Computed values

r2SCAN+rVV10 run on otherwise clean GaSb(110), reaction CH3* → CH3(g) (desorption of a radical) at a surface Ga atom, a neighbouring Sb bears nothing, 1.58 nm² cell finished: length of the Ga-C bond before it breaks = 1.98 Å
RPBE//rev-vdW-DF2 run on elementary step N2H4* → NH2NH* + H* on NH-covered Ir(111) with 3.9 preadsorbed NH per nm², 1.03 nm² cell (remark: the layer has a lower arrangement that the search missed; the search may have missed a lower arrangement of the layer) finished: transition-state energy relative to the adsorbed reactant = 0.95 eV, E_a,rev (from separately adsorbed products) = 0.55 eV, change in apparent activation energy relative to the clean surface, both measured from the gas phase = 0.53 eV